DFT results

Crystal & Symmetry & Method & Calculated bandgap energy [eV] \\
\hline
monoclinic SrNb$_{2}$O$_{4}$ & P2$_{1}$/c, #14 & r2SCAN & 1.33 \\